Simulation summary

## intermetallic Ta<sub>5</sub>Nb<sub>6</sub>Pt [Immm, no. 71]
r²SCAN results
stiffness matrix element C<sub>11</sub>: 254 GPa
stiffness matrix element C<sub>12</sub>: 155 GPa
stiffness matrix element C<sub>13</sub>: 174 GPa
stiffness matrix element C<sub>22</sub>: 281 GPa
stiffness matrix element C<sub>23</sub>: 158 GPa
stiffness matrix element C<sub>33</sub>: 273 GPa

## CaRhGa4 [Cmcm]
r²SCAN results
number of electrons in occupied 4d states per Rh atom: 8.4
mean energy of the filled rhodium 4d states measured from the Fermi level: -2.72 eV
number of electrons in occupied 4s states per Ga atom: 1.2
mean energy of the filled gallium 4s states measured from the Fermi level: -6.16 eV
number of electrons in occupied 4p states per Ga atom: 2.1
mean energy of the filled gallium 4p states measured from the Fermi level: -3.19 eV

## intermetallic La<sub>5</sub>Y<sub>2</sub>In [Fmm2, no. 42]
r²SCAN results
number of electrons in occupied 5s states per In atom: 1.2
mean energy of the filled indium 5s states measured from the Fermi level: -5.33 eV
number of electrons in occupied 5p states per In atom: 2.2
mean energy of the filled indium 5p states measured from the Fermi level: -1.34 eV

## RbLaSiSe4 [P21/m]
r2SCAN+rVV10 results
effective mass of electrons: 1.10 m₀

## Al<sub>2</sub>YbSi<sub>2</sub>O<sub>8</sub> [P-3c1, no. 165]
r²SCAN results
minimum silicon–oxygen bond distance d<sub>min</sub>: 1.58 Å
minimum aluminum–oxygen bond distance d<sub>min</sub>: 1.70 Å
minimum ytterbium–oxygen bond distance d<sub>min</sub>: 2.46 Å

## intermetallic Mg<sub>3</sub>Zn<sub>3</sub>Ga [C2/m, no. 12]
r²SCAN results
C<sub>abs</sub>/V of a small sphere in water (400–700 nm): 7.1 μm²/μm³
C<sub>abs</sub>/V of a small sphere in water (700–1350 nm): 2.4 μm²/μm³

## intermetallic Nb<sub>2</sub>PtSn [P4/mmm, no. 123]
r²SCAN results
real part of the dielectric function at 633 nm: -4.1
ε<sub>2</sub> at 633 nm: 19

## C3H11N11O3 [P-1]
r2SCAN+rVV10 results
effective mass of electrons: 19.00 m₀

## palladium tin phosphide Pd<sub>8</sub>SnP<sub>2</sub> [C2/m, no. 12]
r²SCAN results
stiffness matrix element C<sub>46</sub>: -1.8 GPa

## C<sub>8</sub>H<sub>7</sub>NO<sub>3</sub> [Pc, no. 7]
r2SCAN with spin–orbit coupling results
valence-band spin splitting: 0.00 meV
CB spin splitting: 0.00 meV

## scandium gold germanide ScAuGe [P-6m2, no. 187]
HSE results
calculated band gap with SOC: 0.00 eV

## silver bismuth sulfide Ag<sub>3</sub>Bi<sub>8</sub>S<sub>13</sub> [C2/m, no. 12]
r2SCAN+rVV10 results
average Ag Bader charge: 0.48 e
average Bi Bader charge: 1.29 e
average S Bader charge: -0.91 e

## intermetallic CaAu<sub>2</sub>GaAl [I-4m2, no. 119]
r²SCAN results
ρλ figure of merit along the worst transport axis: 15.1 ×10⁻¹⁶ Ω m²

## La<sub>6</sub>Ge<sub>2</sub>Si [Immm, no. 71]
r²SCAN results
average atomic basin volume of lanthanum from Bader analysis: 29.1 Å3
average atomic basin volume of germanium from Bader analysis: 29.2 Å3
average atomic basin volume of silicon from Bader analysis: 37.3 Å3

## barium silver arsenide Ba<sub>2</sub>AgAs<sub>3</sub> [Fmmm, no. 69]
r2SCAN+rVV10 results
interband contribution to ε<sub>2</sub> at 0.5 eV: 9.0
interband contribution to ε<sub>2</sub> at 0.75 eV: 8.7
interband contribution to ε<sub>2</sub> at 1 eV: 14
interband contribution to ε<sub>2</sub> at 1.25 eV: 9.6
interband contribution to ε<sub>2</sub> at 1.5 eV: 9.7
interband contribution to ε<sub>2</sub> at 2 eV: 11

## intermetallic CaMg<sub>2</sub>Rh<sub>2</sub> [P4/mbm, no. 127]
r²SCAN results
CIE L*: 77
redness (a*): -2
CIE b*: 2
metric chroma C*<sub>ab</sub>: 3